Simulation summary

AlSb; DFT (LDA); calculated widest DOS gap near the Fermi level EF 1.159 eV; calculated gap between the highest occupied and lowest unoccupied levels 1.159 eV; vs experimental value: band gap 1.58 eV (sphalerite, 300 K, indirect)